Calculated properties

When an In atom (bonded to 5 O at 2.07 to 2.18 Å) in indium zinc oxide (amorphous, 2 In per 1 Zn) (defect-free, quenched sample 3) is calculated with LAK on r2SCAN geometries (remark: such values missed their lab check, which had only other elements; a learned potential made the glass; the sign means little, as η is near 1), the ¹¹⁵In quadrupolar coupling constant C_Q is 232 MHz. When an In atom (bonded to 6 O at 2.10 to 2.32 Å) in indium gallium oxide (amorphous, 3 In per 1 Ga) (defect-free, quenched sample 6) is calculated with r2SCAN with semicore states (remark: such values missed their lab check, which had only other elements; a learned potential made the glass), the ¹¹⁵In quadrupolar coupling constant C_Q is 240 MHz. We ran HSE06 on r2SCAN geometries on an In atom (bonded to 6 O; 3.89 Å from the defect) at an O vacancy holding one H (charge -1; as H on metal; the missing O was bonded to 1 In and 3 Zn; nearest metals Zn at 1.3 Å, In at 2.0 Å, Zn at 2.1 Å, Zn at 2.3 Å and Zn at 3.1 Å) in indium zinc oxide (amorphous, 1 In per 3 Zn) (remark: such values missed their lab check, which had only other elements; a learned potential made the glass; it may ionize in a larger cell; metals trap two of the electrons, and in HSE06 such forms are almost never as stable as charge +1) and found that its ¹¹⁵In quadrupolar coupling constant C_Q is -221 MHz. We ran HSE06 on r2SCAN geometries on an In atom (bonded to 5 O; 3.55 Å from the defect) at an O vacancy (charge +2; the missing O was bonded to 3 Ga; nearest metals Ga at 2.0 Å, Ga at 2.2 Å, Ga at 2.3 Å, Ga at 3.2 Å and In at 3.5 Å) in indium gallium oxide (amorphous, 1 In per 1 Ga) (remark: such values missed their lab check, which had only other elements; a learned potential made the glass) and found that its ¹¹⁵In quadrupolar coupling constant C_Q is 265 MHz. When an In atom (bonded to 6 O; 2.82 Å from the defect) at interstitial H (charge -1; as a hydroxyl; nearest metals Zn at 2.3 Å, In at 2.5 Å, Zn at 2.6 Å, In at 2.8 Å and In at 2.8 Å) in amorphous In-Ga-Zn-O (In:Ga:Zn = 2:1:3) is calculated with HSE06 on r2SCAN geometries (remark: such values missed their lab check, which had only other elements; a learned potential made the glass; it may ionize in a larger cell; metals trap two of the electrons, and in HSE06 such forms are almost never as stable as charge +1), the ¹¹⁵In quadrupolar coupling constant C_Q is 226 MHz. When an In atom (bonded to 6 O; 3.28 Å from the defect) at an O vacancy holding one H (charge +1; as H on metal; the missing O was bonded to 1 In, 1 Ga and 2 Zn; nearest metals Zn at 1.9 Å, Zn at 1.9 Å, In at 2.2 Å, Ga at 2.5 Å and Ga at 3.6 Å) in amorphous In-Ga-Zn-O (In:Ga:Zn = 1:4:1) is calculated with r2SCAN meta-GGA (remark: such values missed their lab check, which had only other elements; a learned potential made the glass; the sign means little, as η is near 1), the ¹¹⁵In quadrupolar coupling constant C_Q is 257 MHz and the asymmetry parameter η of the electric field gradient tensor is 0.91. When an In atom (bonded to 5 O; 3.51 Å from the defect) at an O vacancy holding one H (charge -1; as H on metal; the missing O was bonded to 2 In and 2 Zn; nearest metals Zn at 1.7 Å, In at 2.2 Å, Zn at 2.3 Å, In at 2.6 Å and Zn at 3.7 Å) in amorphous In-Ga-Zn-O (In:Ga:Zn = 3:1:1) is calculated with HSE06 on r2SCAN geometries (remark: such values missed their lab check, which had only other elements; a learned potential made the glass; it may ionize in a larger cell; metals trap two of the electrons, and in HSE06 such forms are almost never as stable as charge +1), the ¹¹⁵In quadrupolar coupling constant C_Q is 229 MHz. When an In atom (bonded to 5 O; 3.68 Å from the defect) at an O vacancy (charge +2; the missing O was bonded to 4 In; nearest metals In at 2.3 Å, In at 2.7 Å, In at 2.7 Å, In at 2.8 Å and In at 3.4 Å) in indium zinc oxide (amorphous, 5 In per 1 Zn) is calculated with LAK on r2SCAN geometries (remark: such values missed their lab check, which had only other elements; a learned potential made the glass), the ¹¹⁵In quadrupolar coupling constant C_Q is -262 MHz. We ran r2SCAN meta-GGA on an In atom (bonded to 5 O; to 6 O without the defect; 2.58 Å from the defect) at an O vacancy holding one H (charge +1; as H on metal; the missing O was bonded to 4 In; nearest metals In at 2.2 Å, In at 2.2 Å, In at 2.4 Å, In at 2.6 Å and In at 3.6 Å) in indium gallium oxide (amorphous, 2 In per 1 Ga) (remark: such values missed their lab check, which had only other elements; a learned potential made the glass) and found that its ¹¹⁵In quadrupolar coupling constant C_Q is -250 MHz and its asymmetry parameter η of the electric field gradient tensor is 0.67. When an In atom (bonded to 6 O; 2.72 Å from the defect) at an O vacancy holding two H (charge +2; as one H on metal and a hydroxyl; the missing O was bonded to 3 In and 1 Zn; nearest metals Zn at 1.8 Å, In at 2.2 Å, In at 2.3 Å, In at 2.8 Å and In at 3.0 Å) in indium zinc oxide (amorphous, 1 In per 1 Zn) is calculated with LAK on r2SCAN geometries (remark: such values missed their lab check, which had only other elements; a learned potential made the glass), the ¹¹⁵In quadrupolar coupling constant C_Q is -170 MHz. We ran r2SCAN meta-GGA on an In atom (bonded to 5 O; 3.13 Å from the defect) at an O vacancy holding one H (charge -1; as H on metal; the missing O was bonded to 4 In; nearest metals In at 1.9 Å, In at 2.2 Å, In at 2.4 Å, In at 2.4 Å and In at 3.4 Å) in amorphous In2O3 (a-In2O3) (remark: such values missed their lab check, which had only other elements; a learned potential made the glass; it may ionize in a larger cell; metals trap two of the electrons, and in HSE06 such forms are almost never as stable as charge +1; includes a lasting rearrangement of the glass) and found that its ¹¹⁵In quadrupolar coupling constant C_Q is 248 MHz and its asymmetry parameter η of the electric field gradient tensor is 0.37. We ran r2SCAN meta-GGA on an In atom (bonded to 6 O; to 5 O without the defect; 2.84 Å from the defect) at an O vacancy (charge +2; the missing O was bonded to 4 In; nearest metals In at 2.2 Å, In at 2.4 Å, In at 2.6 Å, Ga at 2.7 Å and In at 2.8 Å) in amorphous In-Ga-Zn-O (In:Ga:Zn = 2:3:1) (remark: such values missed their lab check, which had only other elements; a learned potential made the glass) and found that its ¹¹⁵In quadrupolar coupling constant C_Q is 363 MHz and its asymmetry parameter η of the electric field gradient tensor is 0.71.